With r2SCAN+rVV10, we obtain for a cluster of 3 Nb atoms on a WSe$_2$ monolayer (lowest-energy 2D structure, lying flat) a smallest Nb-Nb separation within the cluster of 2.46 Å, a shortest bond length to surface Se of 2.53 Å, a q$_B$(cluster) of 1.62 e, a net Hirshfeld spin moment of the cluster of 0.9 μ_B and an adhesion energy relative to the free cluster frozen in its supported geometry (positive = bound) of 3.37 eV.
With r2SCAN+rVV10, we obtain for a cluster of 5 Nb atoms on a MoS$_2$ monolayer (lowest-energy 2D structure, lying flat) a smallest Nb-Nb separation within the cluster of 2.61 Å, a shortest bond length to surface S of 2.32 Å, a q$_B$(cluster) of 3.76 e, a net Hirshfeld spin moment of the cluster of 1.0 μ_B and an adhesion energy relative to the free cluster frozen in its supported geometry (positive = bound) of 9.68 eV.